When a ferroelectric o-phase (Pca21) HfO2 (001) layer between two grounded N-terminated VN (111) contacts (8-cation-layer film, NaCl-type VN coherently strained to it, single domain, atomically abrupt interfaces, cubic fluorite as the polarization reference) is calculated with PBEsol on r2SCAN+rVV10 geometries (remark: the same calculation in HSE06 missed its lab check; an electrode reconstructed), the hole barrier (interface that the polarization points toward) is 0.48 eV.

We ran PBEsol with a finer k-mesh on r2SCAN+rVV10 geometries on a short-circuited Rh(001)/Hf0.5Zr0.5O2(001)/Rh(001) capacitor with the film in the ferroelectric Pca2_1 phase (8 cation layers, ordered cation arrangement, fcc rhodium pseudomorphic to the film, single ferroelectric domain, abrupt junctions, P relative to centrosymmetric cubic fluorite) (remark: the same calculation in HSE06 missed its lab check; the electrode is strained by up to 6.2%; an electrode reconstructed) and found that its hole barrier (interface that the polarization points toward) is 1.54 eV.